{"compound": "orthorhombic TaVSi (001) surface", "space_group": "Pnma", "system": "thickness t = 15.7 Å", "method": "r2SCAN+SOC", "density of states within about 0.2 eV of the Fermi energy [states/eV per atom]": 0.545}
{"compound": "rhombohedral ScHCl", "space_group": "R-3m", "system": "2D sheet, layer count 2", "method": "r2SCAN+D3(BJ)", "density of states within about 0.2 eV of the Fermi energy [states/eV per atom]": 0.197}
{"compound": "monoclinic Sr5Ga2 (001) surface", "space_group": "C2/c", "system": "thickness t = 8.1 Å", "method": "optB88-vdW", "density of states within about 0.2 eV of the Fermi energy [states/eV per atom]": 1.231}
{"compound": "tetragonal NbPd3Zn2 (110) surface", "space_group": "P4/mmm", "system": "thickness t = 6.0 Å", "method": "HSE06", "density of states within about 0.2 eV of the Fermi energy [states/eV per atom]": 0.405}
{"compound": "rhombohedral ScZrPSe (11-20) surface", "space_group": "R3m", "system": "thickness t = 9.2 Å", "method": "HISS", "density of states within about 0.2 eV of the Fermi energy [states/eV per atom]": 0.393}
{"compound": "monoclinic Pt2Ni5 (001) surface", "space_group": "C2/m", "system": "thickness t = 11.3 Å", "method": "HSE06", "remark": "doubtful: the cells may be in different spin or electronic states, so their differences needn't come from the stated change", "density of states within about 0.2 eV of the Fermi energy [states/eV per atom]": 0.287, "spin polarisation of the electronic states near the Fermi level [%]": -17.81, "highest spin moment of any atom [Bohr magnetons]": 1.200}
{"compound": "hexagonal Mg6RhBi2", "space_group": "P-62m", "method": "r2SCAN", "remark": "doubtful", "density of states within about 0.2 eV of the Fermi energy [states/eV per atom]": 0.249}
{"compound": "tetragonal Zr2ZnIn (110) surface", "space_group": "P4/mmm", "system": "thickness t = 8.6 Å", "method": "LDA", "density of states within about 0.2 eV of the Fermi energy [states/eV per atom]": 1.012}
{"compound": "MoNiB2", "system": "film with its surfaces parallel to the (001) planes, thickness t ≈ 13 Å (ordered-cell indices)", "method": "vdW-DF", "density of states within about 0.2 eV of the Fermi energy [states/eV per atom]": 0.324}
{"compound": "orthorhombic Pt5NiGe4", "space_group": "Amm2", "method": "r2SCAN", "density of states within about 0.2 eV of the Fermi energy [states/eV per atom]": 0.402}
{"compound": "triclinic silver(II) triflate (AgC2S2O6F6)", "space_group": "P-1", "system": "2D sheet, 1 layer thick", "method": "HSE06+D3(BJ)", "density of states within about 0.2 eV of the Fermi energy [states/eV per atom]": 0.090}
{"compound": "tetragonal Ni3InAl2 (110) surface", "space_group": "P4/mmm", "system": "thickness t = 4.1 Å", "method": "r2SCAN", "density of states within about 0.2 eV of the Fermi energy [states/eV per atom]": 0.746}
{"compound": "cubic Li2PtAl (110) surface", "space_group": "F-43m", "system": "thickness t = 6.4 Å", "method": "HSE12s", "density of states within about 0.2 eV of the Fermi energy [states/eV per atom]": 0.362}
{"compound": "RuB", "space_group": "Immm", "system": "(100) surface, 8.7 Å film", "method": "HSE06", "density of states within about 0.2 eV of the Fermi energy [states/eV per atom]": 0.266}
{"compound": "ZrTiSiGe", "space_group": "Pm", "system": "(010) surface, 12.9 Å film", "method": "HSE06", "density of states within about 0.2 eV of the Fermi energy [states/eV per atom]": 0.305}
{"compound": "tetragonal IrRhGe4 (110) surface", "space_group": "I4_1/amd", "system": "thickness t = 6.2 Å", "method": "HSE12+SOC", "density of states within about 0.2 eV of the Fermi energy [states/eV per atom]": 0.362}
{"compound": "Sr5CaZn4", "space_group": "P4/mmm", "system": "(110) surface, 5.4 Å film", "method": "PBEsol", "remark": "doubtful", "density of states within about 0.2 eV of the Fermi energy [states/eV per atom]": 0.846}
{"compound": "WRh2Co", "system": "film with its surfaces parallel to the (100) planes, approximately 8 Å in thickness, {0001}-oriented in the parent hexagonal frame, iridium in place of the outermost cobalt", "method": "LDA", "density of states within about 0.2 eV of the Fermi energy [states/eV per atom]": 0.979, "spin polarisation of the electronic states near the Fermi level [%]": 2.38, "highest spin moment of any atom [Bohr magnetons]": 0.623}
{"compound": "orthorhombic CaPdIn2 (001) surface", "space_group": "Cmcm", "system": "thickness t = 15.5 Å", "method": "r2SCAN+SOC", "density of states within about 0.2 eV of the Fermi energy [states/eV per atom]": 0.518}
{"compound": "tetragonal MoPd3", "space_group": "I4/mmm", "method": "r2SCAN", "density of states within about 0.2 eV of the Fermi energy [states/eV per atom]": 0.711, "Fermi velocity averaged over the Fermi surface [10⁵ m/s]": 4.000}
{"compound": "tetragonal Ti2NbIn (110) surface", "space_group": "P4/mmm", "system": "thickness t = 9.4 Å", "method": "PBEsol", "density of states within about 0.2 eV of the Fermi energy [states/eV per atom]": 1.314}
{"compound": "rhombohedral BaPdNiZn", "space_group": "R3m", "method": "N12", "density of states within about 0.2 eV of the Fermi energy [states/eV per atom]": 0.509, "Fermi velocity averaged over the Fermi surface [10⁵ m/s]": 5.263}
{"compound": "La2YNi2B2N3", "space_group": "I4/mmm", "method": "PBEsol", "density of states within about 0.2 eV of the Fermi energy [states/eV per atom]": 0.423, "Hill-averaged shear modulus GH [GPa]": 77.46, "E_Hill [GPa]": 201.4, "C11 [GPa]": 252.3, "C12 [GPa]": 110.6, "C13 [GPa]": 136.8}
{"compound": "tetragonal W2RuNi (100) surface", "space_group": "I4/mmm", "system": "thickness t = 3.8 Å", "method": "r2SCAN+rVV10", "density of states within about 0.2 eV of the Fermi energy [states/eV per atom]": 1.037}